Simulation summary

[B3PW91] Ga2B2AsPSb2 (space group C2, #5): alloy formation enthalpy from the I212121 parent compounds GaBPSb and GaBAsSb = -3.224 meV per atom